{"compound": "Hf5CN4", "space_group": "R-3m", "method": "GGA-PBE", "V/N [Å³ per atom]": 12}
{"compound": "rhombohedral Ta4Nb3C7", "space_group": "#166", "system": "biaxial ε∥ = +3%, (0001) plane", "method": "PET-MAD-S 1.6 (machine-learned potential)", "V/N [Å³ per atom]": 12}